α-cristobalite SiO2(101) surface with 4.9 single silanol groups per nm², surface O atom (bonded to 2 Si, and to Y of the adsorbate; 1.7 Å below the adsorbate-free surface's top heavy atom) beside the adsorbed product of the step Y-O-H* + HfCl4 → Y-O-HfCl3* + HCl (earlier: YCp3 binds at O-H and loses Cp as CpH, then H2O replaces the grafted group's Cp with OH, releasing CpH (twice)), coverage 0.61 per nm² by PBEsol ΔSCF on r2SCAN+rVV10 geometries (remark: its lab check passed, but had no case like this; one OH had gained or lost an atom beforehand, which the equation doesn't show; the product may have lower forms) → core-level O 1s binding energy (from the vacuum level of the adsorbate-free surface, calibrated to one measured line) 538.49 eV, core-level O 1s binding-energy shift (relative to the substrate's own line) 0.55 eV
hydroxylated α-Al2O3(0001) (15.3 bridging OH/nm²), O atom (bonded to C and Hf; accepting an H bond from O; one of 3 alike) of intact adsorbed Hf(OMe)4, coverage 0.73 per nm² by HSE06 ΔSCF on r2SCAN+rVV10 geometries (remark: its lab check passed, but had no case like this) → core-level O 1s binding energy (from the vacuum level of the adsorbate-free surface, calibrated to one measured line) 535.01 eV, core-level O 1s binding-energy shift (relative to the substrate's own line) 0.86 eV
hydroxylated m-HfO2(-111) with terminal and bridging OH coverages of 2.3 and 2.3 nm⁻², O atom (bonded to C and Si; accepting an H bond from O) of intact adsorbed (3-aminopropyl)triethoxysilane, coverage 0.76 per nm² by PBEsol ΔSCF on r2SCAN+rVV10 geometries (remark: its lab check passed, but had no case like this; partly dissociated, with a bond stretched by over 18%; a bond of the surface opens) → core-level O 1s binding energy (from the vacuum level of the adsorbate-free surface, calibrated to one measured line) 536.98 eV, core-level O 1s binding-energy shift (relative to the substrate's own line) 1.63 eV
Si(100)-(2×1), with one H on each dimer atom, O atom (in C2H5O; bonded to C, and to Si of the surface) of reacted MeCHO (turned into C2H5O (with H from the slab, on Si)), coverage 0.85 per nm² by HSE06 ΔSCF on r2SCAN+rVV10 geometries (remark: other products may be lower) → core-level O 1s binding energy (from the vacuum level of the adsorbate-free surface, calibrated to one measured line) 536.17 eV
pristine NiAl(110), O atom (in Cl3MoO; bonded to Mo, and to Al of the surface) of reacted MoOCl4 (split into Cl3MoO (on Al and Ni) and Cl (on Al and Ni)), coverage 1.08 per nm² by PBEsol ΔSCF on r2SCAN+rVV10 geometries (remark: its lab check passed, but had no case like this; other products may be lower) → core-level O 1s binding energy (from the Fermi level, calibrated to one measured line) 530.32 eV
Ru(0001)-(2×2) with 0.25 ML of O in hcp sites, surface O atom (bonded to Ru, and to Si of the adsorbate; 0.8 Å above the adsorbate-free surface's top heavy atom) beside reacted SiH3Cl (split into ClHSi (on O and Ru) and 2 × H (on Ru)), coverage 0.99 per nm² by RPBE ΔSCF on r2SCAN+rVV10 geometries (remark: its lab check passed, but had no case like this; other products may be lower) → core-level O 1s binding energy (from the Fermi level, calibrated to one measured line) 529.32 eV
bare m-ZrO2(-111) surface, surface O atom (bonded to 2 Zr, and to Zr of the adsorbate; 0.1 Å above the adsorbate-free surface's top heavy atom) beside reacted Zr(NMe2)4 (split into C6H18N3Zr (on O and Zr) and C2H6N (on Zr)), coverage 0.75 per nm² by HSE06 ΔSCF on r2SCAN+rVV10 geometries (remark: its lab check passed, but had no case like this; other products may be lower) → core-level O 1s binding energy (from the vacuum level of the adsorbate-free surface, calibrated to one measured line) 535.00 eV, core-level O 1s binding-energy shift (relative to the substrate's own line) -0.18 eV
p(2×1)-O/Mo(110) (0.5 ML, threefold hollow), surface O atom (bonded to 3 Mo, and to Sn of the adsorbate; 0.1 Å above the adsorbate-free surface's top heavy atom; one of 2 alike) beside intact adsorbed Sn(NMe2)4, coverage 0.89 per nm² by RPBE ΔSCF on r2SCAN+rVV10 geometries (remark: its lab check passed, but had no case like this) → core-level O 1s binding energy (from the Fermi level, calibrated to one measured line) 530.53 eV